Calculated properties

- reaction Ru(CH2CHCHCH2)(PhEt)* → Ru(cyclo[C(CH2CH2)CHCHCHCHCH])(CH2CHCHCH2)* + H* on Ru(10-15) precovered with 5.9 CO per nm², 1.69 nm² cell, PhEt: ethylbenzene: optB88-vdW//rev-vdW-DF2 (remark: the same calculation in rev-vdW-DF2 missed its lab check on clean surfaces' barriers) energy of the transition state less that on the clean surface, both relative to the gas 0.83 eV
- surface reaction CH3CH2I* → CH2CH2I* + H* on the (111) face of rhodium at an initial methylcyclopentadienyl (MeCp) coverage of 1.9 nm⁻², slab area 1.57 × 10⁻¹⁴ cm² per cell: r²SCAN+rVV10//rev-vdW-DF2 (remark: the same calculation in rev-vdW-DF2 missed its lab check on clean surfaces' barriers; only an estimate, as no saddle converged; the slab's lower magnetic state isn't used; a reactant or product has no intact minimum; the clean surface's cell may differ in width; further bonds break past the saddle) energy of the transition state less that on the clean surface, both relative to the gas 0.90 eV
- bond-breaking step Ir(CH2CHCH2)3* → Ir(CH2CHCH2)2(CH2CCH2)* + hydrogen adatom on iridium (111) with a preadsorbed NH density of 3.7 nm⁻², slab area 1.61 × 10⁻¹⁴ cm² per cell: rev-vdW-DF2 (remark: this method missed its lab check on clean surfaces' barriers; counts from the reactant's rearranged layer; the top may be too high, as its layer is in a higher form than the reactant's; the search may have missed a lower arrangement of the layer; the barrier may be too low, as DFT didn't follow the whole path; it binds differently on the clean surface) energy of the transition state less that on the clean surface, both relative to the gas 0.58 eV
- reaction MoHCp(CO)3* + O* → MoHCp(CO)2* + CO2* on Mo(110) precovered with 11.4 O per nm², slab area 1.75 × 10⁻¹⁴ cm² per cell: rev-vdW-DF2 (remark: this method missed its lab check on clean surfaces' barriers; the layer has a lower arrangement that the search missed; the barrier may be far too high, as the path may not begin at the reactant's lowest pose; the layer rearranges into a higher form than its reference, and a lower one may exist; the clean surface's cell may differ in width; the clean surface's value is doubtful) energy of the transition state less that on the clean surface, both relative to the gas 4.44 eV